Simulation summary

* luzonite Ga₀.₇₅Al₀.₂₅As in P-43m, No. 215, germanium atom occupying a gallium lattice site (Ge_Ga), an ordered alloy: DD-RSH-CAM (remark: a charge may not be stable; this method missed its lab check) minimum stable charge state -1 e
* orthorhombic silicon carbodiimide nitride (Si₂CN₄) in Aea2, No. 41, tungsten atom occupying a carbon lattice site (W_C): DD-RSH-CAM (remark: a further charge may be stable; the carriers may be the host's own; a charge may not be stable) minimum stable charge state -4 e
* cubic ordered Mg₀.₇₅Cd₀.₂₅Te in P-43m, No. 215, niobium atom occupying a magnesium lattice site (Nb_Mg), an ordered alloy: HSE06 minimum stable charge state 0.00 e
* rhombohedral antimony telluride in R-3m, No. 166, niobium atom occupying an antimony lattice site (Nb_Sb): r2SCAN+rVV10 with HSE06 band edges (remark: a further charge may be stable; this method missed its lab check) minimum stable charge state 0.00 e